compound	space group	case	functional	magnetic-ion share of the DMFT DOS at the gap edge where that share is smaller (0 if gapless or if a wide band sets the gap) [%]
C14 Laves phase ScTc2	P63/mmc	double counting: fixed, kelvin: 600	PBEsol+DMFT at 600 K with a fixed double counting	0.0
Co3RhN	Pm-3m	double counting: fixed, kelvin: 600	PBEsol+DMFT at 600 K with a fixed double counting	0.0